Computed values

Task: estimate the DFT (PBEsol) result for GaMn in I4₁/amd, no. 141.
Answer: shear modulus 55 GPa and modulus of elasticity 145 GPa

Q: What does r²SCAN+rVV10 give for ordered Mg₀.₂₅Cd₀.₂₅Zn₀.₅Te in I-42m, no. 121?
A: The K0 is 46 GPa.

Q: What does PBEsol+DMFT at 600 K with a fixed double counting, paramagnetic give for FeIr₄ in I4/m, no. 87?
A: The band gap of the paramagnetic state from DMFT is 0.0 eV, the mass enhancement m*/m from DFT+DMFT is 2.11, the coefficient of the T-linear electronic heat capacity per formula unit in DMFT is 31.0 mJ/(mol K²), the maximum DMFT instantaneous local moment √⟨m_z²⟩ is 2.34 μ_B and the largest long-time local moment (z component, paramagnetic DMFT) is 1.65 μ_B.

Task: estimate the DFT (r2SCAN) result for MgPd₂Sn₂ in P-3m1, no. 164.
Answer: average volume per atom 19.7 Å³ per atom